Calculated properties

Calculations on tetragonal Rb2NaAmF6 (I4/m, no. 87) with r2SCAN shifted to the HSE06 gap yield a long-wavelength index of refraction of 1.45, a high-frequency dielectric constant of 2.10, a RI at 589 nm of 1.46, a Δn(λ → ∞) of 0.004, an optical anisotropy Δn (589 nm) of 0.004 and a constringence of 91. Calculations on triclinic CuC5NH3I4 (P-1, no. 2) with r2SCAN+rVV10 yield an average Bader charge of Cu of 0.46 e, an average Bader charge of C of 0.14 e, an average Bader charge of N of -1.31 e, an average Bader charge of H of 0.10 e and an average Bader charge of I of -0.04 e. Calculations on monoclinic Bi2TeO6 (P21/c, no. 14) with r2SCAN shifted to the HSE06 gap with spin–orbit coupling yield a n at 589 nm along the indicatrix axis 19° from the crystallographic c axis of 2.08, an index of refraction along b at a wavelength of 589 nm of 2.12 and a refractive index at 589 nm in a direction 15° from the a axis of 2.17. Calculations on Ag5Br5F2 (C2/m) with r²SCAN yield an average Bader charge of Ag of 0.69 e, an average Bader charge of Br of -0.38 e and an average Bader charge of F of -0.76 e. With r²SCAN, we obtain for trigonal Ta7Nb2 (P-3m1, no. 164) an average Bader volume of Ta of 18.4 Å³ and an average Bader volume of Nb of 16.8 Å³. With r²SCAN, we obtain for monoclinic AgAu7In2Sb2 (C2/m, no. 12) an average Bader volume of Ag of 15.4 Å³, an average Bader volume of Au of 21.6 Å³, an average Bader volume of In of 21.5 Å³ and an average Bader volume of Sb of 25.5 Å³. With r²SCAN, we obtain for orthorhombic Sc11Ni4Al9 (Cmmm, no. 65) a σ_abs/V for a small spherical nanoparticle in water at λ = 400–700 nm of 15 μm²/μm³ and a σ_abs/V for a small spherical nanoparticle in water at λ = 700–1350 nm of 5.2 μm²/μm³. With r²SCAN, we obtain for hexagonal YPdPtIn (P-6m2, no. 187) a stiffness coefficient c11 of 181 GPa, a stiffness coefficient c12 of 111 GPa, a stiffness coefficient c13 of 88.0 GPa, a stiffness coefficient c33 of 163 GPa and a stiffness coefficient c44 of 38.1 GPa. With r²SCAN, we obtain for orthorhombic CaYCuSe3 (Cmcm, no. 63) an average Bader charge of Ca of 1.53 e, an average Bader charge of Y of 1.94 e, an average Bader charge of Cu of 0.27 e and an average Bader charge of Se of -1.25 e. With r²SCAN, we obtain for ScHf3Mn8 (Cm) a Mn spin moment magnitude (with SOC) of 3.11 μB and a total spin mag. moment incl. SO coupling of 4.67 μB per formula unit. With r²SCAN, we obtain for Ti2MnIr (P4/mmm) a plasma frequency of 2.68 eV, an RMS Fermi velocity of 4.94 ×10⁵ m/s, a ρλ of 37.9 ×10⁻¹⁶ Ω m², an ωp,min of 2.47 eV, a maximum Drude plasma frequency of 2.78 eV and a ρ0λ along the best axis of 36.1 ×10⁻¹⁶ Ω m². Calculations on monoclinic Gd2B5 (P21/c, no. 14) with r²SCAN yield a Gd-5d N(EF) per eV per Gd atom of 0.33, a Gd-4f N(EF) per eV per Gd atom of 0.021 and a B-2p N(EF) per eV per B atom of 0.067.